Simulation summary

With r2SCAN, we obtain for O-deficient site (V_O) with 2 H added, close to the a-Al$_2$O$_3$/a-InGaZnO$_4$ interface (within non-crystalline Al$_2$O$_3$, 0.6 Å from interface no. 1) (remark: one site in one model; the passivant doesn't stay bonded at the defect; this method missed its lab check) a O-H bond length (charge state +4) of 0.981 Å, a harmonic O-H stretch wavenumber (charge state +4) of 3434 cm-1, an anharmonic O-H stretch wavenumber (charge state +4) of 3187 cm-1, a harmonic O-D stretch wavenumber (charge state +4) of 2500 cm-1 and an anharmonic O-D stretch wavenumber (charge state +4) of 2369 cm-1.
With r2SCAN, we obtain for an amorphous Al$_2$O$_3$/bixbyite In$_2$O$_3$(001) heterostructure containing a near-interface Sn_In center with extra H (6.6 Å past interface 1 into the bixbyite In$_2$O$_3$) (remark: one site in one model; this method missed its lab check) a O-H bond length (charge state +2) of 0.986 Å, a harmonic O-H stretch wavenumber (charge state +2) of 3315 cm-1, an anharmonic O-H stretch wavenumber (charge state +2) of 3036 cm-1, a harmonic O-D stretch wavenumber (charge state +2) of 2414 cm-1 and an anharmonic O-D stretch wavenumber (charge state +2) of 2266 cm-1.
Calculations on an O vacancy with added H near the interface of amorphous SiO2 on amorphous InGaZnO4 (2.2 Å into the amorphous InGaZnO4 from interface 1) with r2SCAN (remark: one site in one model; the passivant doesn't stay bonded at the defect; its depth differs with its charge; this method missed its lab check) yield a O-H bond length (charge state +3) of 1.001 Å, a harmonic O-H stretch wavenumber (charge state +3) of 3015 cm-1, an anharmonic O-H stretch wavenumber (charge state +3) of 2576 cm-1, a harmonic O-D stretch wavenumber (charge state +3) of 2195 cm-1 and an anharmonic O-D stretch wavenumber (charge state +3) of 1971 cm-1.
Calculations on substitutional Si on an In site with added H near the amorphous HfO$_2$/amorphous In$_2$O$_3$ interface (within non-crystalline In$_2$O$_3$, 3.1 Å from interface no. 1) with r2SCAN (remark: one site in one model; this method missed its lab check) yield a O-H bond length (charge state +4) of 0.978 Å, a harmonic O-H stretch wavenumber (charge state +4) of 3519 cm-1, an anharmonic O-H stretch wavenumber (charge state +4) of 3291 cm-1, a harmonic O-D stretch wavenumber (charge state +4) of 2562 cm-1 and an anharmonic O-D stretch wavenumber (charge state +4) of 2441 cm-1.
With r2SCAN, we obtain for V_O with added H near the a-Al$_2$O$_3$/a-InGa$_3$Zn$_2$O$_8$ interface (within non-crystalline InGa$_3$Zn$_2$O$_8$, 0.8 Å from interface no. 2) (remark: one site in one model; the passivant doesn't stay bonded at the defect; this method missed its lab check) a O-H bond length (charge state +3) of 0.985 Å, a harmonic O-H stretch wavenumber (charge state +3) of 3368 cm-1, an anharmonic O-H stretch wavenumber (charge state +3) of 3103 cm-1, a harmonic O-D stretch wavenumber (charge state +3) of 2452 cm-1 and an anharmonic O-D stretch wavenumber (charge state +3) of 2313 cm-1.
Calculations on O-deficient site (V_O) with 2 H added, close to the a-Al$_2$O$_3$/a-InGaZn$_4$O$_7$ interface (within non-crystalline Al$_2$O$_3$, 0.2 Å from interface no. 1) with r2SCAN (remark: one site in one model; the passivant doesn't stay bonded at the defect; this method missed its lab check) yield a O-H bond length (charge state +4) of 0.987 Å, a harmonic O-H stretch wavenumber (charge state +4) of 3226 cm-1, an anharmonic O-H stretch wavenumber (charge state +4) of 2898 cm-1, a harmonic O-D stretch wavenumber (charge state +4) of 2349 cm-1 and an anharmonic O-D stretch wavenumber (charge state +4) of 2176 cm-1.
Calculations on V_O with added H near the a-HfO$_2$/a-InGaZn$_4$O$_7$ interface (within non-crystalline InGaZn$_4$O$_7$, 0.1 Å from interface no. 2) with r2SCAN (remark: one site in one model; the passivant doesn't stay bonded at the defect; its depth differs with its charge; this method missed its lab check) yield a O-H bond length (charge state +3) of 0.967 Å, a harmonic O-H stretch wavenumber (charge state +3) of 3737 cm-1, an anharmonic O-H stretch wavenumber (charge state +3) of 3560 cm-1, a harmonic O-D stretch wavenumber (charge state +3) of 2720 cm-1 and an anharmonic O-D stretch wavenumber (charge state +3) of 2626 cm-1.
With r2SCAN+rVV10, we obtain for an O dangling bond (backed by two Al) with added H near the interface of amorphous Al2O3 on monolayer WSe2 (1.5 Å into the amorphous Al2O3 from interface 1) (remark: one site in one model; this method missed its lab check) a O-H bond length (charge state 0) of 0.971 Å, a harmonic O-H stretch wavenumber (charge state 0) of 3609 cm-1, an anharmonic O-H stretch wavenumber (charge state 0) of 3374 cm-1, a harmonic O-D stretch wavenumber (charge state 0) of 2628 cm-1 and an anharmonic O-D stretch wavenumber (charge state 0) of 2503 cm-1.